r2SCAN run on orthorhombic Zn3MgCsP3 (Pmm2, #25) finished: me* along b = 0.18 m0, electron mass parallel to the a-axis = 0.21 m0, electron effective mass along c = 5.2 m0